DFT results

crystal, space group, method, net magnetic moment [μB/atom]
TaCo4Ga3, "I4/mmm, No. 139", DFT-r2SCAN, 0.34
SnBrF, "P2_1/c, No. 14", DFT-r2SCAN, 0.00
Ra2HfO4, "Pbam, No. 55", DFT-HSE06, 0.00
Y2AsN3, "Cm, No. 8", DFT-r2SCAN, 0.00
SrCaN, "R3m, No. 160", DFT-r2SCAN, 0.00
CaSn(OH)2S2, "P-3m1, No. 164", r2SCAN+rVV10, 0.00
Li2ZnAl2(CN2)5, "C222, No. 21", B3LYP, 0.00
TiO2, "Pmmn, No. 59", DFT-r2SCAN, 0.00